Computed values

Y2PtAg (P4/mmm), neutral Ag-on-Pt antisite, 32-atom cell, from the pure elements | r2SCAN+SOC (remark: doubtful: it includes the strain energy of another functional's geometry) | formation energy: 1.79 eV
rhombohedral Al2GaPt4Y (R-3m, #166), Va(Y) (q = 0) defect, 32-atom cell, from the pure elements | r2SCAN meta-GGA | formation energy: 5.67 eV
cubic CoMgRuV (F-43m, #216), Va(Co) (q = 0) defect, 32-atom cell, from the pure elements | r2SCAN+rVV10 | formation energy: 2.22 eV
S4TeZr, Te(Zr) (q = 0) defect in a sheet, 36-atom cell, from the pure elements | DFT (PBEsol) | formation energy: 4.81 eV
orthorhombic Nb14PtW (Cmmm, #65), Va(Nb) (q = 0) defect (site 3 of 6), 32-atom cell, from the pure elements | HSE06 hybrid DFT (remark: doubtful: it includes the strain energy of another functional's geometry) | formation energy: 3.60 eV
IrPtGe (F-43m), neutral Ge-on-Pt antisite, 24-atom cell, from the pure elements | DFT (PBEsol) (remark: doubtful) | formation energy: 1.59 eV
rhombohedral CHf2Sn (R-3m, #166), Va(Hf) (q = 0) defect, 28-atom cell, from the pure elements | DFT (PBEsol) | formation energy: 3.42 eV
rhombohedral Br2Sr2Te (R-3m, #166), Br(Te) (q = 0) defect, 35-atom cell, from the pure elements | BLYP+D3 (remark: doubtful: it includes the strain energy of another functional's geometry) | formation energy: 0.76 eV